Calculated properties

Task: estimate the CCSD(T) (PySCF, jul-cc-pV(D+d)Z) result for the SnI<sub>2</sub> insertion step at the H<sub>3</sub>Sn–OH bond.
Answer: binding energy E<sub>b</sub> of the complex 85.39 kJ mol⁻¹, energy of the insertion transition state relative to the free reactants 18.01 kJ mol⁻¹ and energy change of the reaction -40.94 kJ mol⁻¹

Q: What does MP2 (Psi4) give for the insertion of SiH(NH2) into H3Si-SH?
A: The binding energy E<sub>b</sub> of the complex is 16.36 kJ mol⁻¹, the energy of the insertion transition state relative to the free reactants is 23.43 kJ mol⁻¹ and the energy change of the reaction is -167.28 kJ mol⁻¹.

Task: estimate the r²SCAN (Psi4) result for SiHI insertion into H<sub>3</sub>Si-F.
Answer: binding energy E<sub>b</sub> of the complex 16.64 kJ mol⁻¹ and energy of the insertion transition state relative to the free reactants 8.76 kJ mol⁻¹

Task: estimate the OrbMol (a learned potential, on PBE0 structures) result for the SnClI insertion step at the H<sub>3</sub>Sn–OH bond.
Answer: binding energy E<sub>b</sub> of the complex 105.96 kJ mol⁻¹, energy of the insertion transition state relative to the free reactants 38.45 kJ mol⁻¹ and energy change of the reaction 17.34 kJ mol⁻¹

Q: What does CCSD(T) at the basis limit give for the AlF insertion step at the H<sub>3</sub>Si–NH<sub>2</sub> bond?
A: The binding energy E<sub>b</sub> of the complex is 23.77 kJ mol⁻¹, the energy of the insertion transition state relative to the free reactants is 71.91 kJ mol⁻¹ and the energy change of the reaction is -107.95 kJ mol⁻¹.

Task: estimate the CCSD(T) at the basis limit result for the insertion of AlH into H3SiH2Si-AsH2.
Answer: binding energy E<sub>b</sub> of the complex 17.64 kJ mol⁻¹, energy of the insertion transition state relative to the free reactants 36.65 kJ mol⁻¹ and energy change of the reaction -152.34 kJ mol⁻¹

Q: What does OrbMol (a learned potential, on PBE0 structures) give for SiF<sub>2</sub> insertion into H<sub>3</sub>CH<sub>2</sub>Si-Cl?
A: The binding energy E<sub>b</sub> of the complex is 17.23 kJ mol⁻¹, the energy of the insertion transition state relative to the free reactants is 65.55 kJ mol⁻¹ and the energy change of the reaction is -117.84 kJ mol⁻¹.

Task: estimate the CCSD(T) at the basis limit result for the Si(OH)(NH<sub>2</sub>) insertion step at the H<sub>3</sub>Si–PH<sub>2</sub> bond.
Answer: binding energy E<sub>b</sub> of the complex 7.36 kJ mol⁻¹, energy of the insertion transition state relative to the free reactants 85.57 kJ mol⁻¹ and energy change of the reaction -118.50 kJ mol⁻¹